First-principles data

Within r2SCAN meta-GGA, Y2Ni4InSi3 (P-4m2) is found to have an elastic constant C11 of 224 GPa, an elastic constant C12 of 71.1 GPa, an elastic constant C13 of 110 GPa, an elastic constant C33 of 202 GPa, an elastic constant C44 of 66.7 GPa and an elastic constant C66 of 55.3 GPa.
orthorhombic Sn4 Sr1 Te5 (No. 71) was studied in r2SCAN+rVV10, where its elastic constant C44 equals 7.3 GPa, its elastic constant C55 equals 59.0 GPa and its elastic constant C66 equals 14.6 GPa.
monoclinic Fe1 Na3 O3 (No. 9) was studied in r2SCAN+U, where its elastic constant C44 equals 32.5 GPa, its elastic constant C55 equals 28.0 GPa, its elastic constant C66 equals 29.3 GPa, its elastic constant C15 equals -9.1 GPa, its elastic constant C25 equals 1.3 GPa and its elastic constant C35 equals 1.1 GPa.
Within r2SCAN+rVV10, (C4H4N2)(C2I2F4) (P-1) is found to have an elastic constant C44 of 9.8 GPa, an elastic constant C55 of 7.5 GPa, an elastic constant C66 of 12.4 GPa, an elastic constant C14 of -5.0 GPa, an elastic constant C15 of -5.7 GPa and an elastic constant C16 of 4.7 GPa.
Within r2SCAN+rVV10, monoclinic Cs3 Ge1 Se3 (No. 15) is found to have an elastic constant C44 of 8.0 GPa, an elastic constant C55 of 12.8 GPa, an elastic constant C66 of 12.5 GPa, an elastic constant C15 of -3.6 GPa, an elastic constant C25 of 2.4 GPa and an elastic constant C35 of -1.4 GPa.
triclinic Bi6 Fe1 Nb3 O18 (No. 1) was studied in r2SCAN+U, where its elastic constant C24 equals -4.7 GPa, its elastic constant C25 equals -3.6 GPa, its elastic constant C26 equals 1.9 GPa, its elastic constant C34 equals -3.8 GPa, its elastic constant C35 equals 2.2 GPa and its elastic constant C36 equals 3.8 GPa.
Within r2SCAN+rVV10, C8H9NOS (P-1) is found to have an elastic constant C24 of 0.8 GPa, an elastic constant C25 of -0.2 GPa, an elastic constant C26 of 1.9 GPa, an elastic constant C34 of 8.0 GPa, an elastic constant C35 of 2.0 GPa and an elastic constant C36 of 1.3 GPa.
Within r2SCAN meta-GGA, ScAg2Si2 (I4/mmm) is found to have an elastic constant C11 of 147 GPa, an elastic constant C12 of 88.9 GPa, an elastic constant C13 of 83.3 GPa, an elastic constant C33 of 185 GPa, an elastic constant C44 of 49.2 GPa and an elastic constant C66 of 49.3 GPa.
Within r2SCAN+U, monoclinic Mn1 O6 Pt1 Sb1 (No. 7) is found to have an elastic constant C11 of 245 GPa, an elastic constant C12 of 183 GPa, an elastic constant C13 of 181 GPa, an elastic constant C22 of 241 GPa, an elastic constant C23 of 178 GPa and an elastic constant C33 of 430 GPa.
Mn3RhAl4 (P2/m) was studied in r2SCAN meta-GGA, where its elastic constant C44 equals 108 GPa, its elastic constant C55 equals 17.7 GPa, its elastic constant C66 equals 114 GPa, its elastic constant C15 equals 20.3 GPa, its elastic constant C25 equals -6.7 GPa and its elastic constant C35 equals 2.0 GPa.
rhombohedral Al4 Co1 Pt1 Rh2 (No. 166) was studied in r2SCAN meta-GGA, where its elastic constant C11 equals 342 GPa, its elastic constant C12 equals 132 GPa, its elastic constant C13 equals 117 GPa, its elastic constant C33 equals 356 GPa, its elastic constant C44 equals 86.9 GPa and its elastic constant C14 equals -22.3 GPa.
LaFeN3 (P-1) was studied in r2SCAN meta-GGA, where its elastic constant C11 equals 255 GPa, its elastic constant C12 equals 60.8 GPa, its elastic constant C13 equals 109 GPa, its elastic constant C22 equals 171 GPa, its elastic constant C23 equals 69.4 GPa and its elastic constant C33 equals 223 GPa.
Within r2SCAN meta-GGA, trigonal Fe8 W3 Zr1 (No. 156) is found to have an elastic constant C11 of 336 GPa, an elastic constant C12 of 122 GPa, an elastic constant C13 of 105 GPa, an elastic constant C33 of 334 GPa, an elastic constant C44 of 93.6 GPa and an elastic constant C14 of 6.8 GPa.
monoclinic Cr5 Se4 Te4 (No. 12) was studied in r2SCAN meta-GGA, where its elastic constant C44 equals 31.8 GPa, its elastic constant C55 equals 26.4 GPa, its elastic constant C66 equals 31.4 GPa, its elastic constant C15 equals -2.6 GPa, its elastic constant C25 equals 0.1 GPa and its elastic constant C35 equals 3.3 GPa.
Ag2SnAsTe4 (P2/m) was studied in r2SCAN+rVV10, where its elastic constant C46 equals 12.3 GPa.
Within r2SCAN meta-GGA, trigonal Ba2 Cu1 O2 Se2 Zn1 (No. 156) is found to have an elastic constant C11 of 88.8 GPa, an elastic constant C12 of 48.5 GPa, an elastic constant C13 of 35.7 GPa, an elastic constant C33 of 80.7 GPa, an elastic constant C44 of 24.0 GPa and an elastic constant C14 of -0.5 GPa.